Calculated properties

Within r2SCAN+rVV10, the reaction SiMe2(nOct)(NMe2) → C12H28NSi* + H* (by C-H scission; SiMe2(nOct)(NMe2) = (dimethylamino)dimethyl(octyl)silane) on bare Mo(110) surface (1.54 nm² surface unit cell) (remark: crowded by its periodic images) is found to have a q<sub>Bader</sub> of the reacting Mo atom at the transition state of 0.23 e, a q<sub>Bader</sub> of the reacting C atom at the transition state of -1.02 e and a q<sub>Bader</sub> of the reacting H atom at the transition state of -0.17 e.
Within r2SCAN+rVV10, the reaction MoCl5 → MoCl4* + Cl* on bare Ir(111) (1.02 nm² cell) is found to have a q<sub>Bader</sub> of the reacting Mo atom at the transition state of 1.64 e and a q<sub>Bader</sub> of the reacting Cl atom at the transition state of -0.41 e.
The reaction O-H* + MoO2Cl2 → O-MoO2Cl* + HCl at a full inhibitor layer of benzotriazole (bound by benzotriazole + OH* → C6H4N3* + H2O; 2.1 per nm²) on amorphous SiO2 with 4.1 OH per nm² (1.45 nm² cell) was studied in r2SCAN+rVV10 (remark: one patch of a glass that a learned potential made; the slab has a lower form), where its q<sub>Bader</sub> of the reacting Mo atom at the transition state equals 2.57 e and its q<sub>Bader</sub> of the reacting Cl atom at the transition state equals -0.55 e.
The reaction MoCl5 → MoCl4* + Cl* at a full inhibitor layer of 3-hexyne (bound by hexyne → C6H9* + ½ H2; 3.0 per nm²), less one molecule per cell, on bare Pt(111) surface (1.67 nm² surface unit cell) was studied in r2SCAN+rVV10 (remark: an unconfirmed saddle), where its q<sub>Bader</sub> of the reacting Mo atom at the transition state equals 1.74 e and its q<sub>Bader</sub> of the reacting Cl atom at the transition state equals -0.44 e.
The reaction MoO2Cl2 → MoOCl2* + O* at a full inhibitor layer of (dimethylamino)trimethylsilane (bound by SiMe3(NMe2) → SiC5H14N* + ½ H2; 2.0 per nm²) on bare Co(0001) surface (1.47 nm² surface unit cell) was studied in r2SCAN+rVV10 (remark: its electronic state is in doubt), where its q<sub>Bader</sub> of the reacting Mo atom at the transition state equals 1.59 e and its q<sub>Bader</sub> of the reacting O atom at the transition state equals -1.04 e.
Within r2SCAN+rVV10, the reaction MoO2(acac)* + H2 → MoHO(OH)(acac)* on β-Si3N4(0001) with 6.0 OH and 6.0 NH per nm², carrying the product of O-H* + MoO2(acac)2 → O-MoO2(acac)* + Hacac (1.50 nm² surface unit cell) (remark: the slab has a lower form) is found to have a q<sub>Bader</sub> of the reacting Mo atom at the transition state of 2.69 e and a q<sub>Bader</sub> of the reacting O atom at the transition state of -0.90 e.
The reaction MoF6 → MoF5* + F* (dissociative adsorption) on bare TiN(100) (1.16 nm² cell) was studied in r2SCAN+rVV10 (remark: a structure isn't fully relaxed; its electronic state is in doubt), where its Bader charge of reacting Mo (TS) equals 2.20 e and its Bader charge of reacting F (TS) equals -0.71 e.
Within r2SCAN+rVV10, the reaction Mo(CO)6 → Mo(CO)5* + CO* at a full inhibitor layer of pyrrole (bound by pyrrole → C4H4N* + ½ H2; 4.7 per nm²) on bare W(110) surface (1.48 nm² surface unit cell) (remark: an unconfirmed saddle; the inhibitors move aside, over an unknown barrier) is found to have a q<sub>Bader</sub> of the reacting Mo atom at the transition state of 1.43 e and a q<sub>Bader</sub> of the reacting C atom at the transition state of 0.30 e.
Within r2SCAN+rVV10, the reaction O-H* + MoO2Cl2 → O-MoO2Cl* + HCl (first ligand exchange) on hydroxylated rutile-SnO<sub>2</sub>(110) carrying 4.7 terminal OH nm⁻² and 4.7 bridging OH nm⁻² (surface cell area 1.29 nm²) (remark: sensitive to the slab's thickness) is found to have a Bader charge of reacting Mo (TS) of 2.60 e and a Bader charge of reacting Cl (TS) of -0.40 e.
The ligand transfer O* + COCl2 → O-COCl* + Cl*, which hands Cl to a top Mo atom (originally bonded to 6 O) on α-MoO<sub>3</sub> (010), clean surface (surface unit cell of 1.29 nm²) was studied in r2SCAN+rVV10 (remark: the slab may be too thin), where its q<sub>Bader</sub>(Mo, reacting atom) at the TS equals 2.80 e, its q<sub>Bader</sub>(O, reacting atom) at the TS equals -0.80 e, its q<sub>Bader</sub>(C, reacting atom) at the TS equals 1.54 e and its q<sub>Bader</sub>(Cl, reacting atom) at the TS equals -0.39 e.